Computed values

Compound  Symmetry  Case  Theory  Remark  Highest phonon wavenumber at q = 0 (without LO–TO splitting) [1/cm]
Li-Ag-Ga compound LiAgGa2  #225  cell parameters taken from LiPdGa2  SevenNet-l3i5 (machine-learned potential)  without LO-TO splitting  332